With DFT-r2SCAN, we obtain for MnRh6SiAs3 (P-6m2) a m(Mn) of 4.42 μB. Experiment gives Y2O3 (Ia-3) a band gap of 5.6 eV (approximate). Calculations on Gd2S3-type Y2O3 (Pnma) with DFT-HSE06 yield a calculated E_g (direct) of 4.28 eV and a calculated E_gap with SO coupling of 4.27 eV. Calculations on BaSrS2 (P4/nmm) with DFT-HSE06 yield a calculated E_g (direct) of 3.17 eV and a calculated E_gap with SO coupling of 3.13 eV. With DFT-r2SCAN, we obtain for MnTiN2 (I41/amd) an average QTAIM atomic volume of Mn of 8.2 Å^3, an average QTAIM atomic volume of Ti of 7.5 Å^3 and an average QTAIM atomic volume of N of 11.2 Å^3. Calculations on TiPt2Cu2 (C2/m) with DFT-r2SCAN yield a bulk elastic modulus of 207 GPa. Calculations on PbCo2SbO6 (R3) with r2SCAN+U shifted to the HSE06 gap yield a n(E ⊥ c) at 589 nm of 2.20 and a c-axis refractive index at 589 nm of 2.17. With r2SCAN+rVV10, we obtain for Pa2PI2 (P-3m1) a dip position in the reflection spectrum of 560 nm and a dip reflectivity R_dip of 22 %. With DFT-r2SCAN, we obtain for Zr3TaC4 (Pm-3m) an optical absorption per unit volume of a small spherical particle in water between 400 and 700 nm of 11 μm²/μm³ and an optical absorption per unit volume of a small spherical particle in water between 700 and 1350 nm of 11 μm²/μm³. With DFT-r2SCAN, we obtain for Y4RhIn12 (Im-3m) a modulus of rigidity of 37.6 GPa, a Young's modulus E of 95.7 GPa, a Poisson ratio of 0.27, a volumetric mass density of 7.50 g/cm3, a hydrostatic bulk modulus of 70.0 GPa and a universal elastic anisotropy (A_U) of 0.01. With DFT-r2SCAN, we obtain for Pt4GaAl (Cmcm) an average QTAIM atomic volume of Pt of 18.5 Å^3, an average QTAIM atomic volume of Ga of 10.5 Å^3 and an average QTAIM atomic volume of Al of 5.0 Å^3. Calculations on Ta2Nb3In (P4/mmm) with DFT-r2SCAN yield a calculated E_gap with SO coupling of 0.00 eV. Calculations on Nb3Mn8Ir (P3m1) with DFT-r2SCAN yield a density of states at the Fermi energy including spin-orbit interaction of 0.71 per eV per atom and a cohesive energy per atom with spin-orbit coupling (SOC) of 4.37 eV per atom. With r2SCAN+rVV10, we obtain for NbVCTe2 (P3m1) a magnetization M of 0.00 μB per atom. With DFT-r2SCAN, we obtain for SrScNi10 (Pmmm) a log-log slope of magnetic moment versus volume of 1.17 and a hydrostatic bulk modulus of 144 GPa. Calculations on NbNi6Ga (P-6m2) with DFT-r2SCAN yield an average QTAIM atomic volume of Nb of 12.2 Å^3, an average QTAIM atomic volume of Ni of 11.5 Å^3 and an average QTAIM atomic volume of Ga of 11.2 Å^3. Calculations on Ca2CoRh2Ir2B4 (Fmmm) with DFT-r2SCAN yield a B 2p orbital occupancy per atom of 2.6 and a B 2p-band center vs. E_F (occupied states) of -3.82 eV. Calculations on PdO2 (Cmce) with r2SCAN+rVV10 yield an electron effective mass m* (in-plane) of 0.81 m_e, a conduction-band density-of-states effective mass of 2.6 m_e, an effective density of states for electrons at T = 300 K of 1.1e+20 cm⁻³, a CB1–CB2 separation of 0.58 eV, an effective mass of a hole (m*_h) of 4.1 m_e and an in-plane effective mass of holes of 3.5 m_e. Calculations on AgAlS2 (R3m) with DFT-r2SCAN yield a d_NN(Al–S) of 2.38 angstrom and a d_NN(Ag–S) of 2.41 angstrom. Calculations on CsBiMnSe3 (Cmcm) with r2SCAN+rVV10 yield a magnitude of m_s(Mn) with SOC of 4.21 μB. Calculations on NbSiP (I4/mmm) with DFT-r2SCAN yield an average QTAIM atomic volume of Nb of 14.1 Å^3, an average QTAIM atomic volume of Si of 14.6 Å^3 and an average QTAIM atomic volume of P of 18.9 Å^3. Calculations on AsTe3 (Cmmm) with r2SCAN+rVV10 yield a Te 5p orbital occupancy per atom of 4.0 and a Te 5p-band center vs. E_F (occupied states) of -3.51 eV. With DFT-r2SCAN, we obtain for Fe4Rh (R-3m) a CIE L* of 80, a CIELAB red-green coordinate a* of 1, a CIE b* of 6 and a C* of 6. With r2SCAN+U, we obtain for Co3Cr(PO4)4 (Pm) a net magnetization of 0.044 T. With r2SCAN+U, we obtain for NiMn15O32 (R-3m) an in-plane electron effective mass m*_ab of 2.9 m_e and an electron effective mass m_e* along the c direction of 2.0 m_e.